Calculations on Ca2ZnNi2 (space group C2/m) with r²SCAN+rVV10 yield a volume of 19 Å³/atom.
Calculations on KLaS₂ (space group R3̄m) (+3% uniaxial strain along [1-100], other dimensions held) with DD-RSH-CAM+SOC yield a computed smallest direct gap of 4.562 eV.
With DFT-PBEsol, we obtain for Ti2Rh2Co3Ni (space group Fmmm) a lowest optical phonon at the zone centre (negative if imaginary) of 111.7 cm⁻¹.
With DFT-HSE06, we obtain for half-Heusler LiCaP (space group F4̄3m) a computed smallest direct gap of 2.936 eV.
With r²SCAN+SOC, we obtain for VTaC₂ (space group R3̄m) a density of states within about 0.2 eV of the Fermi level of 0.397 states/eV per atom and a mean Fermi velocity of 4.970 10⁵ m/s.
Calculations on Pt3Cu5 (space group R-3m) with EAM (force field) yield a volume of 12 Å³/atom.
With DFT-PBEsol, we obtain for CdBr₂ (space group Fm3̄m) (remark: without LO-TO splitting) a highest zone-center phonon of 120 cm-1.
With DFT-HSE06, we obtain for 4H-ZnS (space group P6₃mc) (-0.8% uniaxial strain along [0001]) a computed band gap of 3.5 eV. Experimentally, unstrained ZnS (4H, P63mc) has a band gap of 3.85 eV.